DFT results

| Compound | Space group | System | Functional | Remark | Result |
|---|---|---|---|---|---|
| Ru_Se point defect in suspended monolayer 2H-WSe2 | - | - | rev-vdW-DF2 | not checked against measurements | formation energy when neutral (from hcp Ru and solid Se) 4.70 eV |
| freestanding (101)-oriented Hf0.5Zr0.5O2 thin film 8 cation layers thick, cut from the ferroelectric orthorhombic Pca2_1 phase | - | [001] polar axis, Hf and Zr on alternating atomic planes, coverage per 37 Å² of 2 OH⁻ (positive face) and 2 H⁺ (negative face) | r2SCAN+rVV10 | not checked against measurements; it may have no barrier to the lower form; only metastable | vertical distance from cation layer 1 to cation layer 2, counted from the surface with positive bound charge 1.601 Å; vertical distance from cation layer 2 to cation layer 3, counted from the surface with positive bound charge 1.935 Å; vertical distance from cation layer 3 to cation layer 4, counted from the surface with positive bound charge 1.692 Å; vertical distance from cation layer 4 to cation layer 5, counted from the surface with positive bound charge 1.881 Å; vertical distance from cation layer 5 to cation layer 6, counted from the surface with positive bound charge 1.680 Å; vertical distance from cation layer 6 to cation layer 7, counted from the surface with positive bound charge 1.907 Å |
| hafnium silicate | I41/amd, #141 | ruthenium atom occupying a hafnium lattice site | DFT-r2SCAN | the spin is unsure | local magnetic moment on the Ru atom in charge state -1, within its PAW sphere 3.99 Bohr magnetons |
| otherwise H-covered Si(001)-2×1 under +3.0% in-plane strain | - | reaction Cl* + H* → HCl(g) (recombinative desorption) at the two atoms of one dimer (Si-Cl and Si-H), 2.51 nm² slab cell | RPBE//r2SCAN+rVV10 | r2SCAN+rVV10 missed its lab check on barriers; no saddle was found | barrier height 2.51 eV |
| gas-phase dissociative electron attachment e⁻ + CrO2H(OiPr) → CrO2H⁻ + OiPr | - | - | PBE0-D3(BJ)//ωB97X-D3(BJ) | not checked against measurements; the double hybrid and the other functionals disagree | reaction threshold energy from thermochemistry at 0 K 0.41 eV |
| polar Pca2_1 Hf0.5Zr0.5O2(111) slab between the (0001) faces of two ruthenium electrodes shorted together | - | single-domain ordered-alloy slab with 6 cation planes, hexagonal close-packed ruthenium strained to match it, abrupt contacts, P = 0 for cubic fluorite | PBEsol on r2SCAN+rVV10 geometries | not checked against measurements | normal component of the electric field within the film (negative if directed against the polarisation) 1.3 MV/cm |
| interstitial oxygen near the interface between amorphous HfO2 and the underlying amorphous InGaZn4O7 | - | interface #1, 7.1 Å into a-InGaZn4O7, bonds: In ×1, O ×1, Zn ×1 for charge 0 and Ga ×1, In ×1, Zn ×1 for charge -2 | DFT-HSE06 | one site in one model; a metastable level; the glass itself may hold the carrier; the defect moves or rebonds away from this site; this method missed its lab check | (0/-1) charge transition level above the VBM of amorphous InGaZn4O7 2.14 eV; trap level (0/-1) below EC of a-InGaZn4O7 0.34 eV; (0/-1) charge transition level above the VBM of amorphous HfO2 1.82 eV; trap level (0/-1) below EC of a-HfO2 3.73 eV |
| Si4O5N2 film on the Si(001) substrate | - | Si atom (bonded to 1 O at 1.62 Å, 1 N at 1.84 Å and 2 Si at 2.36 to 2.41 Å; 2.3 Å from the defect's centre; 0.7 Å into the Si from the interface) at interstitial H (charge +1; at the interface) in a stack | DFT-HSE06 | one small model of the interface | q_IAO(Si) in the ground state 0.92 e |
| F adsorbed on free-standing monolayer 1T-ZrS2 | - | - | r2SCAN+rVV10 with spin–orbit coupling | a shallow level, mostly set by the cell's size; depends on the cell's size; one charge is never the lowest in HSE06 (negative U); such values missed their lab check | (-/0) level relative to the valence band maximum 0.20 eV; (-/0) level's depth below the conduction band minimum 1.30 eV; ε(0/-1) vs. vacuum -6.56 eV |
| AsH3 adsorbed on a β-Si3N4(0001) surface terminated with 6.0 NH2 nm⁻² and 6.0 NH nm⁻² | - | intact molecule, surface coverage 0.67 nm^-2 | r2SCAN+rVV10 | - | Bader charge on the adsorbate (net, positive for electron loss) -0.02 e; vacuum-level change caused by the adsorbate 0.18 eV |
| isolated neutral Li–Ag atom pair | - | zero of energy at infinitely separated atoms, lowest electronic state obtained | scalar-relativistic PBE0 | not checked against measurements | energy relative to the separated atoms at R = 0.8 Å 69.04 eV; energy relative to the separated atoms at R = 0.9 Å 43.33 eV; energy relative to the separated atoms at R = 1 Å 27.18 eV; energy relative to the separated atoms at R = 1.1 Å 17.11 eV; energy relative to the separated atoms at R = 1.2 Å 10.79 eV; energy relative to the separated atoms at R = 1.3 Å 6.745 eV |
| aqueous [Y(H2O)8]³⁺ | - | square antiprismatic, singlet | ωB97M-V/SMD//B3LYP-D4 with 12 explicit outer waters | - | average total IAO charge on the outer-sphere water molecules 0.77 e |
| gas-phase dissociative electron attachment e⁻ + Pt(MeCp)Me2 → PtMe2⁻ + MeCp | - | - | PBE0-D3(BJ)//ωB97X-D3(BJ) | not checked against measurements | reaction threshold energy from thermochemistry at 0 K 1.42 eV |
| gas-phase formation of In(SiCl3)(CH3)2 and CH4 from In(CH3)3 and SiHCl3 by silylation | - | - | ωB97M-V//ωB97X-D3(BJ) | - | Eckart κ(T) for the highest transition state at T = 100 °C 5.8; Eckart κ(T) for the highest transition state at T = 200 °C 2.6; Eckart κ(T) for the highest transition state at T = 300 °C 1.9; Eckart κ(T) for the highest transition state at T = 400 °C 1.5 |
| the gas-phase dissociative ionization e⁻ + InOCl → InCl + O⁺ + 2 e⁻ | - | - | CCSD(T)//ωB97X-D3(BJ) | not checked against measurements | reaction threshold energy from thermochemistry at 0 K 15.74 eV |
| second intermediate in the aqueous cleavage of the Si-O bond of Si(OH)2F-OH by HF | - | 3 further explicit waters, etchant at 1 mol/L, associative path; at this point: adduct | ωB97M-V/SMD//B3LYP-D4 | - | Si-O Wiberg bond order (bond to the leaving group) 0.43; IAO atomic charge at the Si centre 1.98 e; IAO atomic charge on the departing O atom -0.73 e |